First-principles data

Task: estimate the HSE result for ZnIn2O4 (zinc indate) (space group P4_122, #91).
Answer: computed E_gap 2.33 eV

Task: estimate the r²SCAN result for Cu48AlSn15 (space group Fmm2) (remark: metallic, and in good metals electrons carry most of the heat).
Answer: Debye-averaged speed of sound 2.55 km/s, highest acoustic velocity v_max over all propagation directions 4.88 km/s, minimum sound velocity over all directions 2.06 km/s, polycrystalline specific acoustic impedance ρv_L 41.2 MRayl and Cahill minimum thermal conductivity κ_min at room temperature 0.80 W m⁻¹ K⁻¹

Task: estimate the r2SCAN+rVV10 result for a MgCd3Te4(100) slab (space group Amm2, #38).
Answer: surface energy γ 0.40 J/m²

Q: What does derived from HSE06, and from the study of self-trapping (r2SCAN+rVV10, with the carrier's self-interaction removed), with any spin-orbit correction give for C6H6ON2S2 (space group P2_1, #4)?
A: The computed Eg (incl. any SOC shift) − STH level depth is 2.09 eV.